Calculated properties

With r²SCAN, we obtain for Cr2BeB2 [Immm] an E_form of -0.3 eV/atom. Calculations on Mn₂RhAl [I4/mmm, No. 139] with r²SCAN yield an E_form of -0.5 eV/atom. With optB88-vdW, we obtain for BaSrCaBr₆ [P312, No. 149] an E_form of -2.2 eV/atom. With r²SCAN+rVV10, we obtain for MoO3 [Cmcm] (no spin) an E_form of -2.1 eV/atom. Experimentally, MoO3 (Pnma) has a formation enthalpy of -180 kcal/mol, or -1.95 eV/atom. Calculations on CeAlSi [I4₁md, No. 109] with PBE yield an E_form of -0.6 eV/atom. Calculations on Ru₃Sn₄As₃ [Im-3m, No. 229] with r²SCAN yield an E_form of -0.2 eV/atom. Calculations on Na₂B₄O₆(C₂O₄) [P1, No. 1] with r²SCAN yield an E_form of -2.1 eV/atom. With r²SCAN, we obtain for TaV₂ReB₈ [P6/mmm, No. 191] an E_form of -0.5 eV/atom. With r²SCAN+rVV10, we obtain for Co4Mn5S8Cl2 [P-4m2] an E_form of -0.9 eV/atom. Calculations on Sc₃IrC [Pm-3m, No. 221] with PBE yield an E_form of -0.5 eV/atom. With r²SCAN, we obtain for Eu2O2(CO3) [Cmcm] an E_form of -2.6 eV/atom. With PBE, we obtain for ZrCoGa [P-62m] an E_form of -0.6 eV/atom. Calculations on Mo2BH [I4/mcm] with r²SCAN yield an E_form of -0.2 eV/atom. Calculations on FeCrO₄ [Cmcm, No. 63] with r²SCAN yield an E_form of -1.8 eV/atom. With r²SCAN, we obtain for NiMn₂Se₄ [Fd-3m, No. 227] an E_form of -0.7 eV/atom. With r²SCAN+rVV10, we obtain for PbCdO₃ [R-3, No. 148] an E_form of -1.2 eV/atom.